Within r2SCAN, BaMg2P2 (space group P-3m1) is found to have an energy relative to the I4/mmm structure of -28.90 meV/atom.
Within HSE06, In (space group Cmcm) (remark: doubtful: it includes the strain energy of another functional's geometry) is found to have an energy relative to the I4/mmm structure of 7.09 meV/atom.
Within PBEsol, Ni2CuIn (space group Pmmm) is found to have an energy relative to the I4/mmm structure of 48.86 meV/atom, a Poisson's ratio (Hill average) of 0.353, a longitudinal speed of sound in a polycrystal of 4.950 km/s, a transverse speed of sound in a polycrystal of 2.362 km/s and an elastic Debye temperature of 338.0 K.
NiCu₃ intermetallic (space group Cmmm, no. 65) was studied in RPA@r2SCAN, where its energy relative to the I4/mmm structure equals 1.64 meV/atom.